Computed values

* amorphous SiO₂ with a surface F coverage of 4.1 nm⁻², etch step (*O)3SiF + HCl(g) → (*O)2SiClF + *OH (HCl breaking the Si-O back bond), site: Si, initial bonds: F 1.56 Å, O 1.61 Å, O 1.62 Å, O 1.64 Å, bond broken: 1.64 Å, cell area: 1.45 nm²: r²SCAN+rVV10 (remark: this method missed its lab check on barriers; one patch of a glass that a learned potential made; one site of one small amorphous model; the surface is metastable, as it has a lower form) E(TS) − E(adsorbed reactants) 1.50 eV, relative TS energy (separated reactants = 0) 1.22 eV, reverse barrier height 1.88 eV, overall energy barrier (largest rise from any state to a later one) 1.50 eV